- monoclinic Sr3GaIrO7 (Cm, monoclinic): r2SCAN per-atom electron population of the occupied O(2p) states 5.1, normalized first moment of the occupied O 2p projected density of states about EF -3.02 eV